Calculated properties

1. ZnGeAsP (I2$_1$2$_1$2$_1$, No. 24): r2SCAN with independent particles and r2SCAN's gap, where absorption reaches 1 per μm absorption onset (α = 1 μm⁻¹) 1.30 eV
2. SnWO3F2 (P1): r2SCAN with independent particles and HSE06's gap, where absorption reaches 1 per μm (remark: by direct transitions alone, 0.49 eV above the indirect gap) absorption onset (α = 1 μm⁻¹) 3.92 eV
3. ordered RbTa$_{0.5}$Nb$_{0.5}$N$_2$ (I$\bar{4}$, No. 82): r2SCAN+rVV10 with independent particles and HSE06's gap, where absorption reaches 1 per μm (remark: by direct transitions alone, 0.11 eV above the indirect gap) absorption onset (α = 1 μm⁻¹) 3.30 eV
4. TaOI$_2$ (C2/m, No. 12): an independent-particle absorption spectrum (r2SCAN, shifted to HSE06's gap) (remark: by direct transitions alone, 0.53 eV above the indirect gap) absorption onset (α = 1 μm⁻¹) 2.20 eV
5. AcAlO$_3$ (Pm$\bar{3}$m, No. 221): an independent-particle absorption spectrum (r2SCAN, shifted to HSE06's gap) absorption onset (α = 1 μm⁻¹) 7.09 eV, electronic contribution to the relative permittivity at the independent-particle level 3.92, zero-frequency birefringence at the independent-particle level 0.000, long-wavelength refractive index (IPA) 1.98, refractive-index anisotropy Δn at 589 nm (when below the direct energy gap) 0.000, n at 589 nm (for ħω < direct E$_g$) 2.00
6. TcO3F (P-421m): r2SCAN+rVV10 with independent particles and HSE06's gap, where absorption reaches 1 per μm (remark: by direct transitions alone, 0.36 eV above the indirect gap) absorption onset (α = 1 μm⁻¹) 3.93 eV
7. BaSbO$_3$Se (R$\bar{3}$, No. 148): an independent-particle absorption spectrum (r2SCAN, shifted to HSE06's gap) (remark: by direct transitions alone, 0.30 eV above the indirect gap) absorption onset (α = 1 μm⁻¹) 2.37 eV
8. Cs$_2$HfF$_6$ (P$\bar{3}$m1, No. 164), gap: HSE06, wavelength: 589, thickness: 500: r2SCAN with independent particles and HSE06's gap, where absorption reaches 1 per μm absorption onset (α = 1 μm⁻¹) 9.75 eV
9. delafossite CuAlO2 (R-3m): r2SCAN+rVV10 with independent particles and HSE06's gap, where absorption reaches 1 per μm (remark: by direct transitions alone, 0.45 eV above the indirect gap) absorption onset (α = 1 μm⁻¹) 3.97 eV
10. CsZn2AsH2 (P-3m1): r2SCAN+rVV10 with independent particles and r2SCAN+rVV10's gap, where absorption reaches 1 per μm (remark: by direct transitions alone, 0.25 eV above the indirect gap) absorption onset (α = 1 μm⁻¹) 1.49 eV
11. KReP$_2$ (P6$_3$/mmc, No. 194): r2SCAN+rVV10 with independent particles and G0W0's gap, where absorption reaches 1 per μm (remark: by direct transitions alone, 0.12 eV above the indirect gap) absorption onset (α = 1 μm⁻¹) 1.38 eV
12. Ba$_3$CuZnSb$_3$ (P$\bar{6}$, No. 174): an independent-particle absorption spectrum (r2SCAN, shifted to HSE06's gap) (remark: by direct transitions alone, 0.87 eV above the indirect gap) absorption onset (α = 1 μm⁻¹) 1.41 eV
13. GeTe (Pnma, No. 62): r2SCAN+rVV10 with independent particles and G0W0's gap, where absorption reaches 1 per μm (remark: by direct transitions alone, 0.65 eV above the indirect gap) absorption onset (α = 1 μm⁻¹) 1.32 eV
14. KCO (I4/mmm): an independent-particle absorption spectrum (r2SCAN, shifted to HSE06's gap) absorption onset (α = 1 μm⁻¹) 4.12 eV, electronic contribution to the relative permittivity at the independent-particle level 2.87, Abbe number (ν$_d$) 31.3, polarization anisotropy of the absorption onset 2.14 eV, calculated absorption onset relative to the band gap 0.50 eV
15. KYHgTe$_3$ (Cmcm, No. 63), gap: own, wavelength: 2000, thickness: 500: r2SCAN+rVV10 with independent particles and r2SCAN+rVV10's gap, where absorption reaches 1 per μm absorption onset (α = 1 μm⁻¹) 1.50 eV
16. PbZrS$_3$ (Pnma, No. 62), gap: HSE06, wavelength: 589, thickness: 500: r2SCAN with independent particles and HSE06's gap, where absorption reaches 1 per μm (remark: by direct transitions alone, 0.40 eV above the indirect gap) absorption onset (α = 1 μm⁻¹) 1.89 eV
17. orthorhombic SiS$_2$: r2SCAN+rVV10 with independent particles and HSE06's gap, where absorption reaches 1 per μm (remark: by direct transitions alone, 0.74 eV above the indirect gap) absorption onset (α = 1 μm⁻¹) 4.59 eV
18. Ag$_3$HS$_2$ (R$\bar{3}$m, No. 166): r2SCAN with independent particles and r2SCAN's gap, where absorption reaches 1 per μm (remark: by direct transitions alone, 0.57 eV above the indirect gap) absorption onset (α = 1 μm⁻¹) 2.43 eV
19. NaBaAs (P$\bar{6}$2m, No. 189): r2SCAN+rVV10 with independent particles and HSE06's gap, where absorption reaches 1 per μm absorption onset (α = 1 μm⁻¹) 1.62 eV
20. Ba$_2$SbO$_4$ (C2/m, No. 12), gap: HSE06, wavelength: 589, thickness: 500: r2SCAN with independent particles and HSE06's gap, where absorption reaches 1 per μm (remark: by direct transitions alone, 0.74 eV above the indirect gap) absorption onset (α = 1 μm⁻¹) 2.33 eV
21. alpha-Li$_3$BN$_2$: an independent-particle absorption spectrum (r2SCAN+rVV10, shifted to HSE06's gap) (remark: by direct transitions alone, 0.55 eV above the indirect gap) absorption onset (α = 1 μm⁻¹) 5.24 eV
22. TlLaSe$_4$ (P4/n, No. 85), gap: HSE06, wavelength: 589, thickness: 500: r2SCAN with independent particles and HSE06's gap, where absorption reaches 1 per μm (remark: by direct transitions alone, 0.73 eV above the indirect gap) absorption onset (α = 1 μm⁻¹) 2.20 eV
23. Li2AuAlAs2 (Ibam), gap: HSE06, wavelength: 589, thickness: 500: r2SCAN+rVV10 with independent particles and HSE06's gap, where absorption reaches 1 per μm absorption onset (α = 1 μm⁻¹) 0.92 eV
24. Cu$_3$PSe$_4$ (Pmn2$_1$, No. 31): r2SCAN+rVV10 with independent particles and HSE06's gap, where absorption reaches 1 per μm absorption onset (α = 1 μm⁻¹) 1.17 eV